Simulation summary

HSE06 predicts that a film with its surfaces parallel to the (001) planes of GaZn2Ag8 (about 12 Å thick (on the ordered crystal's own axes), with Au for the outermost Ag) has a D(E) averaged from about 0.2 eV below to about 0.2 eV above E_F of 0.299 states/eV per atom.

GAM predicts that cubic WTa(311) surface (space group Fd-3m, no. 227) (7.7 Å film) has a D(E) averaged from about 0.2 eV below to about 0.2 eV above E_F of 1.047 states/eV per atom.

HSE06 predicts that tetragonal CuY5Te4 (space group I4/m, no. 87) has a D(E) averaged from about 0.2 eV below to about 0.2 eV above E_F of 0.305 states/eV per atom.

r²SCAN+SOC predicts that tetragonal Ru4WTi5 (space group P4/mmm, no. 123) has a D(E) averaged from about 0.2 eV below to about 0.2 eV above E_F of 0.421 states/eV per atom.

HSE06 predicts that tetragonal Zr2N (space group I4_1/amd, no. 141) has a D(E) averaged from about 0.2 eV below to about 0.2 eV above E_F of 0.316 states/eV per atom.

HISS predicts that cubic Al2Y6O(111) surface (space group Fm-3m, no. 225) (10.9 Å film) has a D(E) averaged from about 0.2 eV below to about 0.2 eV above E_F of 0.862 states/eV per atom.

r2SCAN predicts that orthorhombic WTi(110) surface (space group Cmme, no. 67) (3.9 Å film) has a D(E) averaged from about 0.2 eV below to about 0.2 eV above E_F of 1.627 states/eV per atom.

r2SCAN predicts that a (100) film of ZrAu2Al2 (about 8 Å thick, with Ga for the outermost Al) (remark: doubtful: the cells may differ in a second way, such as a distortion that only some of them made, so their differences needn't come from the stated change) has a D(E) averaged from about 0.2 eV below to about 0.2 eV above E_F of 0.508 states/eV per atom.

r2SCAN gives monoclinic NiLa2(110) surface (space group C2/m, no. 12) (7.0 Å film) a D(E) averaged from about 0.2 eV below to about 0.2 eV above E_F of 1.313 states/eV per atom.

PBEsol predicts that monoclinic Ba6PN2(010) surface (space group C2/m, no. 12) (8.2 Å film) has a D(E) averaged from about 0.2 eV below to about 0.2 eV above E_F of 0.400 states/eV per atom.

PBEsol+SOC gives Heusler InCu2Mn a D(E) averaged from about 0.2 eV below to about 0.2 eV above E_F of 0.360 states/eV per atom, a maximum spin magnetic moment on a single atom of 3.628 Bohr magnetons and a maximum on-site orbital magnetic moment (absolute value) of 0.009 Bohr magnetons.

HSE06 gives the (010) surface of Ag6ZnGa5 (space group C2/m) (8.7 Å film) a D(E) averaged from about 0.2 eV below to about 0.2 eV above E_F of 0.267 states/eV per atom.

MS-PBEl gives the (100) surface of Y2SiS (space group I41/amd) (11.2 Å film) a D(E) averaged from about 0.2 eV below to about 0.2 eV above E_F of 0.189 states/eV per atom.

vdW-DF-cx gives rhombohedral CuAg (space group R-3m, no. 166) a D(E) averaged from about 0.2 eV below to about 0.2 eV above E_F of 0.276 states/eV per atom and a Fermi velocity averaged over the Fermi surface of 12.65 10⁵ m/s.

r2SCAN predicts that cubic Ag2Pd6B (space group Fm-3m, no. 225) has a D(E) averaged from about 0.2 eV below to about 0.2 eV above E_F of 0.348 states/eV per atom.

vdW-DF-cx predicts that the (010) surface of FeCoPt2 (space group Cm) (6.7 Å film) has a D(E) averaged from about 0.2 eV below to about 0.2 eV above E_F of 1.020 states/eV per atom, a spin polarisation near the Fermi level of -53.55 % and a maximum spin magnetic moment on a single atom of 3.178 Bohr magnetons.

PBEsol+SOC predicts that the (10-10) surface of Y6FeSn2 (space group P-62m) (7.0 Å film) has a D(E) averaged from about 0.2 eV below to about 0.2 eV above E_F of 1.101 states/eV per atom and a maximum spin magnetic moment on a single atom of 0.002 Bohr magnetons.

WC gives tetragonal CuNi2W(110) surface (space group P4/mmm, no. 123) (7.5 Å film) a D(E) averaged from about 0.2 eV below to about 0.2 eV above E_F of 0.714 states/eV per atom.

LDA gives hexagonal In3Au2PtY3(10-10) surface (space group P-62m, no. 189) (6.6 Å film) (remark: doubtful) a D(E) averaged from about 0.2 eV below to about 0.2 eV above E_F of 1.102 states/eV per atom.

vdW-DF-cx gives hexagonal Rh3V(0001) surface (space group P6_3/mmc, no. 194) (12.8 Å film) a D(E) averaged from about 0.2 eV below to about 0.2 eV above E_F of 1.069 states/eV per atom.

optPBE-vdW gives orthorhombic Ni2Y3Si2(010) surface (space group Immm, no. 71) (4.1 Å film) a D(E) averaged from about 0.2 eV below to about 0.2 eV above E_F of 1.006 states/eV per atom.

PBEsol gives orthorhombic Pd4Pt5(010) surface (space group Immm, no. 71) (8.3 Å film) a D(E) averaged from about 0.2 eV below to about 0.2 eV above E_F of 2.146 states/eV per atom.

HSE06 gives hexagonal TaHfB4 (space group P6/mmm, no. 191) a D(E) averaged from about 0.2 eV below to about 0.2 eV above E_F of 0.182 states/eV per atom.

PBEsol gives tetragonal ZnAgHf(001) surface (space group P4/nmm, no. 129) (10.7 Å film) a D(E) averaged from about 0.2 eV below to about 0.2 eV above E_F of 1.154 states/eV per atom.

r2SCAN predicts that the (0001) surface of NbGe2 (space group P6422) (6.8 Å film) has a D(E) averaged from about 0.2 eV below to about 0.2 eV above E_F of 0.899 states/eV per atom.

HSE06 predicts that tetragonal Zn3Pt(100) surface (space group I4/mmm, no. 139) (3.8 Å film) (remark: doubtful) has a D(E) averaged from about 0.2 eV below to about 0.2 eV above E_F of 0.381 states/eV per atom.

HISS gives tetragonal Mg4Sr(110) surface (space group I4/m, no. 87) (10.2 Å film) a D(E) averaged from about 0.2 eV below to about 0.2 eV above E_F of 0.629 states/eV per atom.

SOGGA predicts that the (100) surface of LaFe2PN (space group Cmcm) (7.5 Å film) has a D(E) averaged from about 0.2 eV below to about 0.2 eV above E_F of 0.958 states/eV per atom.

PBEsol gives rhombohedral AgAuPt2Sc4(11-20) surface (space group R-3m, no. 166) (9.3 Å film) a D(E) averaged from about 0.2 eV below to about 0.2 eV above E_F of 0.864 states/eV per atom.

r2SCAN gives monoclinic Ti4C2O(001) surface (space group C2/m, no. 12) (9.2 Å film) a D(E) averaged from about 0.2 eV below to about 0.2 eV above E_F of 0.708 states/eV per atom.

BLYP predicts that a (10-10) film of Mn2Ge (about 14 Å thick) has a D(E) averaged from about 0.2 eV below to about 0.2 eV above E_F of 1.003 states/eV per atom, a spin polarisation near the Fermi level of -17.87 % and a maximum spin magnetic moment on a single atom of 3.500 Bohr magnetons.

HSE06 gives the (001) surface of FePt2 (space group I41/amd) (11.5 Å film) (remark: doubtful: the cells may be in different spin or electronic states, so their differences needn't come from the stated change) a D(E) averaged from about 0.2 eV below to about 0.2 eV above E_F of 0.394 states/eV per atom, a spin polarisation near the Fermi level of -18.47 % and a maximum spin magnetic moment on a single atom of 3.789 Bohr magnetons.